First-principles data

Compound & Space group & System & Method & Remark & Result \\
\hline
Ni$_2$CuAl$_4$ (010) surface & Amm2 & slab thickness = 4.1 Å & DFT (r2SCAN) & - & surface energy γ 2.07 J/m² \\
Ca$_4$GeP & P4/mmm & substitutional cadmium impurity at the calcium site, 1/16 substitution & hybrid DFT (HSE06) & doubtful: it includes the strain energy of another functional's geometry & substitutional energy 1.09 eV \\
RaCd2P2 & I4/mmm & - & DFT (PBEsol) & - & formation energy -0.51 eV per atom \\
lithium yttrium fluoride (001) surface & I4$_1$/a & slab thickness = 10.7 Å & HISS & doubtful: it includes the strain energy of another functional's geometry & surface energy γ 0.76 J/m² \\
Y$_3$CuAl$_3$Si$_2$ & P$\bar{6}$2m & - & r2SCAN+SOC & - & formation energy -0.70 eV per atom \\
PtZn$_3$ (100) surface & Pmmn & slab thickness = 6.5 Å & r2SCAN+SOC & - & work function 4.71 eV \\
In3AlAs4 & Fmm2 & - & PET-OMat-S (machine-learned potential) & - & volume 27.9 Å³/atom \\
K$_2$VBr$_6$ (110) surface & C2/m & slab thickness = 11.7 Å & DFT (PBEsol) & - & density of states within about 0.2 eV of the Fermi energy 0.736 states/eV per atom; spin polarisation near the Fermi level 100 %; maximum site-projected spin moment 1.050 μ_B \\
Sr$_2$PdIn$_2$ (001) surface & C2/m & slab thickness = 11.0 Å & DFT (r2SCAN) & doubtful & density of states within about 0.2 eV of the Fermi energy 0.695 states/eV per atom \\
Sc$_3$AsTe & P2$_1$/m & substitutional lanthanum impurity at the scandium site (12-fold site), 1/18 substitution & OFR2 & doubtful: it includes the strain energy of another functional's geometry & substitutional energy -0.29 eV \\
Mg$_2$HgZnSe$_4$ & I$\bar{4}$2m & substitutional beryllium impurity at the magnesium site, 1/8 substitution & GW (G0W0@r2SCAN) & - & calculated widest gap in the density of states around E$_F$ 2.187 eV; calculated gap between the highest occupied and lowest unoccupied levels 2.187 eV \\
SnGe11 & R3 & N substituting for Ge (site 2 of 7), 1 in 44 & DFT (r2SCAN) & - & lattice constant a 6.965 angstrom; c lattice constant 19.93 angstrom; doped-site bond distance d$_{avg}$, averaged over the 4 nearest neighbours 2.143 angstrom; change in average atomic volume -2.148 % \\